{"formula": "Bi1 La1 Mg1 O6 Si1", "sg": "P21, No. 4", "case": "wavelength: 589", "xc": "HSE06 hybrid DFT", "HSE06 refractive index at 589 nm": 2.14, "birefringence at 589 nm from the HSE06 band structure": 0.033}